Computed values

Crystal; Space group; Case; Theory; Remark; Result
tetragonal Ag1 Ga1 Hg2 S4; I-42m, #121; F-on-S substitution (FS); r²SCAN with HSE06 band edges; further charges may be stable; "transition level above valence band (+1/-1) 1.18 eV; transition level below conduction band (+1/-1) 0.01 eV"
tetragonal Cd2 Hg2 Se5 Zn1; I-4m2, #119; missing Cd atom (VCd); r²SCAN+rVV10 with HSE06 band edges; further charges may be stable; "transition level above valence band (+2/0) 0.21 eV; transition level below conduction band (+2/0) 0.57 eV; transition level above valence band (0/-2) 0.30 eV; transition level below conduction band (0/-2) 0.48 eV"
monoclinic Mg1 Te3 Zn2 (33-1) surface; Cc, #9; outermost layer Mg1 Te3 Zn2, subsurface Mg1 Te3 Zn2; r²SCAN+rVV10; -; "mean surface energy 0.44 J/m²; mean tensile surface stress averaged over directions 0.2 N/m"
fluorite ThO2 (331) surface; -; outermost layer O, subsurface Th; r²SCAN; -; surface energy 1.23 J/m2
monoclinic Ca5 S4 Se1; C2/m, #12; Cl-on-S substitution (ClS), 4i site at (0.4, 0, 0.1); HSE; -; "transition level above valence band (+1/0) 3.18 eV; transition level below conduction band (+1/0) 0.05 eV"
orthorhombic Ca3 Mg1 O4 (010) surface; Pmmm, #47; outermost layer CaMgO2, subsurface Ca2O2 and, on the other side, outermost layer Ca2O2, subsurface CaMgO2; r²SCAN; -; "mean surface energy 0.78 J/m²; empty surface states below conduction bottom 1.29 eV; mean tensile surface stress averaged over directions 2.1 N/m"
Sr2.7Ba0.3V2O8; R-3m, #166; random alloy; HSE; The cell didn't keep the structure that is given, since the atoms of one kind of site moved 0.20 Å together, so its values are those of a distorted form; calculated band gap 5.33 eV
tetragonal Ag1 Cs1 O1 (101) surface; I4/mmm, #139; outermost layer half a plane of Cs, subsurface O, from the bulk band edges; HSE; -; electron affinity 0.66 eV
RuAl0.5Hf0.5; Pm-3m; random alloy; r²SCAN; -; formation energy -0.80 eV/atom
orthorhombic As1 Dy1 Te1 (102) surface; Pnma, #62; outermost layer As, subsurface Te, from the bulk band edges; HSE; 4f levels left out; electron affinity 4.65 eV
tetragonal Dy1 P1 S4; I41/acd, #142; H interstitial defect (H_i), under the most favorable growth conditions for the defect; r²SCAN with HSE06 band edges; -; "formation energy with Fermi level at valence band top (charge +1) -0.33 eV; formation energy with Fermi level at valence band top (charge 0) 2.04 eV; formation energy with Fermi level at valence band top (charge -1) 3.98 eV"
tetragonal Ca2 Ge3 Mg1 Rh4 (100) surface; P-4m2, #115; outermost layer CaRh2Ge2, subsurface CaMgRh2Ge; r²SCAN; -; work function 3.91 eV